Simulation summary

We ran HSE06 hybrid DFT on Ta2O5 [Cmmm] (at 9 GPa) (remark: without LO-TO splitting) and found that its maximum zone-center phonon frequency (no LO-TO splitting) is 924 1/cm.